{"compound": "ScPdSn", "space_group": "P-62m", "system": "-1% uniaxial strain along [0001]", "method": "r²SCAN", "volume per atom [Å^3/atom]": 19.4}
{"compound": "Be4FePb", "space_group": "F-43m", "method": "r²SCAN", "volume per atom [Å^3/atom]": 10.6}